Crystal  Symmetry  Case  Functional  Remark  Result
rock-salt PbS  -  C replacing S (CS)  DD-RSH-CAM  spin-orbit coupling matters here, and is left out; a charge may not be stable; this method missed its lab check  trap level E$_{t}$ − E$_{v}$ (+4/+3) 0.00 eV; trap depth E$_{c}$ − E$_{t}$ (+4/+3) 0.59 eV
alpha-GeSe  Pnma  Sb on Se's site  DD-RSH-CAM  may be too deep; this method missed its lab check  trap level E$_{t}$ − E$_{v}$ (0/-1) 0.33 eV
zinc-blende GaAs  F$\bar{4}$3m  Na replacing Ga (NaGa), total spin moment of 0 μB in the 0 charge state and 1 μB in the -1 charge state  DFT-HSE06  the spin is unsure; may be a broken-symmetry spin state  trap level E$_{t}$ − E$_{v}$ (0/-1) 0.20 eV; trap depth E$_{c}$ − E$_{t}$ (0/-1) 1.15 eV
zinc-blende BP  -  Nb replacing B (NbB)  G0W0@r2SCAN + r2SCAN relaxation energies  less sure for a partly filled d or f shell; a charge may not be stable; not converged with the cell's size; not checked against measurements  trap level E$_{t}$ − E$_{v}$ (+2/+1) 0.54 eV
wurtzite CdSe  P6$_{3}$mc  Te replacing Se (TeSe)  DD-RSH-CAM  spin-orbit coupling matters here, and is left out; a charge may not be stable  trap level E$_{t}$ − E$_{v}$ (+2/0) 0.04 eV; trap depth E$_{c}$ − E$_{t}$ (+2/0) 2.07 eV
ferroelectric LiNbO$_{3}$  -  Mn replacing Li (MnLi)  r2SCAN with HSE06 band edges  less sure for a partly filled d or f shell; an unsure finite-size correction; the carriers may be the host's own; a charge may not be stable; the host's gap is unsure; this method missed its lab check  trap level E$_{t}$ − E$_{v}$ (+6/+5) 0.46 eV; trap depth E$_{c}$ − E$_{t}$ (+6/+5) 4.57 eV
zircon (ZrSiO$_{4}$)  -  Ti in an interstitial position (Ti$_{i}$)  DD-RSH-CAM  a lower state may be missing; less sure for a partly filled d or f shell; this method missed its lab check  trap level E$_{t}$ − E$_{v}$ (+1/0) 6.45 eV; trap depth E$_{c}$ − E$_{t}$ (+1/0) 1.54 eV
luzonite Ga3AlAs4  P-43m  Ru on Ga's site, an ordered alloy  DFT-HSE06  less sure for a partly filled d or f shell  trap level E$_{t}$ − E$_{v}$ (+1/0) 0.71 eV; trap depth E$_{c}$ − E$_{t}$ (+1/0) 0.96 eV; trap level E$_{t}$ − E$_{v}$ (0/-1) 1.14 eV; trap depth E$_{c}$ − E$_{t}$ (0/-1) 0.53 eV